{"compound": "Nb3MoCN2", "space_group": "Immm, no. 71", "method": "PBEsol", "remark": "without LO-TO splitting", "highest Γ-point phonon frequency [cm^-1]": 704}
{"compound": "GaAlBAs3", "space_group": "Cm, no. 8", "system": "neutral boron self-interstitial (B(i)), 36-atom cell", "method": "DD-r2SCANH", "remark": "doubtful", "M_tot per cell [Bohr magnetons]": 0.500, "largest on-site spin moment [Bohr magnetons]": 0.026}
{"compound": "Co2AsTe2", "space_group": "P63/mmc, no. 194", "system": "ultrathin sheet, 2 layers", "method": "r2SCAN+D3(BJ)", "remark": "doubtful", "work function Φ [eV]": 4.8}
{"compound": "Fe3As (10-10) surface", "space_group": "P63/mmc, no. 194", "system": "13.0 Å film", "method": "HSE06", "remark": "doubtful: it includes the strain energy of another functional's geometry", "surface energy σ [J m⁻²]": 0.6}
{"compound": "Ni2CuIn (100) surface", "space_group": "I-4m2, no. 119", "system": "5.6 Å film", "method": "HSE06", "calculated E_gap [eV]": 0.0}
{"compound": "Ag3SF2 (010) surface", "space_group": "Immm, no. 71", "system": "9.8 Å film", "method": "r2SCAN+SOC", "work function Φ [eV]": 5.3}
{"compound": "BiTe2Br4", "space_group": "P-1, no. 2", "system": "ultrathin sheet, 1 layer", "method": "r2SCAN+rVV10", "cleaving energy [J m⁻²]": 0.3}
{"compound": "TiVS2", "space_group": "P-31m, no. 162", "method": "LDA", "remark": "doubtful: it includes the strain energy of another functional's geometry", "ΔH_f [eV/atom]": -1.5}
{"compound": "Co3Ni5", "space_group": "Pmm2, no. 25", "system": "neutral vacancy on the nickel sublattice (VNi) (site 2 of 5), 32-atom cell", "method": "r²SCAN", "density of states within about 0.4 eV of the Fermi energy [states/eV per atom]": 0.998, "spin polarisation in the vicinity of the Fermi level [%]": -72.62, "M_tot per cell [Bohr magnetons]": 36.39, "largest on-site spin moment [Bohr magnetons]": 1.986}
{"compound": "In5Ga2P4As3", "space_group": "Cm, no. 8", "system": "neutral vacancy on the arsenic sublattice (VAs) (site 3 of 3), 42-atom cell", "method": "r²SCAN", "mean outward relaxation of the nearest neighbours around the defect [angstrom]": -0.264, "largest atomic shift in the host crystal [angstrom]": 0.468}
{"compound": "TaRhNiZn (100) surface", "space_group": "I-4m2, no. 119", "system": "5.8 Å film", "method": "WC", "surface energy σ [J m⁻²]": 2.8}
{"compound": "Ta2Co3Ni3Al4", "space_group": "I4/mmm, no. 139", "method": "PBEsol", "bulk modulus B [GPa]": 199}
{"compound": "MgLuAlO4", "space_group": "R3m", "system": "(11-20) surface, 8.4 Å film", "method": "HSE06", "avg. NN distance r_NN [angstrom]": 1.906, "vertical distance between the film's topmost and bottommost nuclei [angstrom]": 6.929, "minimum interatomic distance [angstrom]": 1.743}
{"compound": "Rb2Cu2TiS4", "space_group": "P42/mcm, no. 132", "system": "hafnium on the titanium site (HfTi), 1 in 4", "method": "r²SCAN", "substitution energy E_sub [eV]": 0.0}
{"compound": "In6As5Sb", "space_group": "P-1, no. 2", "system": "selenium on the arsenic site (SeAs) (site 2 of 3), 1 in 10", "method": "AM05", "density of states within about 0.4 eV of the Fermi energy [states/eV per atom]": 0.449}
{"compound": "In3NAsSb", "space_group": "Cm, no. 8", "method": "HSEsol", "calculated E_gap [eV]": 0.0}
{"compound": "IrCuIn4", "space_group": "P4/mmm, no. 123", "system": "neutral indium-on-copper antisite (InCu), 24-atom cell, from the pure elements", "method": "PET-MAD-S 1.6 (machine-learned potential)", "formation enthalpy [eV]": 0.4}
{"compound": "Zr4C3O", "space_group": "Cmmm, no. 65", "system": "neutral vacancy on the carbon sublattice (VC) (site 2 of 2), 32-atom cell", "method": "r²SCAN", "density of states within about 0.4 eV of the Fermi energy [states/eV per atom]": 0.264}
{"compound": "Fe2Co4Si3Ge", "space_group": "Pmm2, no. 25", "method": "MACE-MPA-0 (machine-learned potential)", "ΔH_f [eV/atom]": -0.3}
{"compound": "trigonal BaSi2", "space_group": "P-3m1", "method": "PBEsol", "density of states within about 0.4 eV of the Fermi energy [states/eV per atom]": 0.368}
{"compound": "CoNiCu3", "system": "slab cut parallel to the (11-20) plane, about 7 Å thick", "method": "BLYP", "magnetization M [μB per atom]": 0.4}
{"compound": "europium oxyfluoride", "space_group": "R-3m, no. 166", "method": "PBEsol+SOC", "calculated E_gap [eV]": 0.0}
{"compound": "Zr2Ta2MoC5", "space_group": "Imm2, no. 44", "method": "PBEsol", "wavenumber of the lowest-lying optical phonon at the Brillouin zone centre (negative if imaginary) [cm^-1]": 91.34}
{"compound": "Hf2Rh", "space_group": "Fd-3m", "system": "Ta substituting for Hf (6-fold site), 1 in 16", "method": "r²SCAN", "substitution energy E_sub [eV]": 0.6}